Simulation summary

compound  symmetry  method  result
In2Ni2Y  P4/nmm  r2SCAN  atomic volume 19.3 Å³ per atom
MnSbSe3  Pnma  HSE06  computed band gap in one spin channel 1.92 eV